DFT results

compound; case; functional; remark; transition-state energy relative to that on the clean surface, both referenced to the gas phase [eV]
the reaction CH3OH* + F* → CH3O* + HF* on Mo(321) precovered with 10.8 F per nm²; 1.11 nm² cell; rev-vdW-DF2; "this method missed its lab check on clean surfaces' barriers; it binds differently on the clean surface"; 1.17
step RuCl2(CO)3* + Zn* → RuCl(CO)3* + ZnCl* on Ru(0001) with a preadsorbed Zn coverage of 15.7 nm⁻²; A = 1.59 nm²; RPBE//rev-vdW-DF2; "the clean surface's cell may differ in width; the clean surface's value is doubtful; it binds differently on the clean surface"; 2.70
the reaction Ir(MeCp)(cod)* → Ir(cyclo[CCH2CH2CHCHCH2CH2CH])(MeCp)* + H* on Ir(111) precovered with 3.7 N per nm²; 1.61 nm² cell, cod: 1,5-cyclooctadiene; RPBE//rev-vdW-DF2; "the clean surface's cell may differ in width; the clean surface's value is doubtful"; -0.67
reaction Rh(C2H4)2(acac)* → Rh(CH3C(O)CHC(CH2)O)(C2H4)2* + H* on Rh(211) precovered with 7.9 O per nm²; 1.78 nm² cell, acac: acetylacetonate; optB88-vdW//rev-vdW-DF2; "the same calculation in rev-vdW-DF2 missed its lab check on clean surfaces' barriers; the surface itself rearranges; it binds differently on the clean surface"; 2.03
reaction H2O* + O* → 2 OH* on Si-terminated Mo3Si(110) precovered with 11.8 O per nm²; A = 1.35 nm²; rev-vdW-DF2; "this method missed its lab check on clean surfaces' barriers; the layer has a lower arrangement that the search missed; the surface itself rearranges; the layer rearranges into a higher form than its reference, and a lower one may exist; the top lies below the separated reactants or products"; -0.19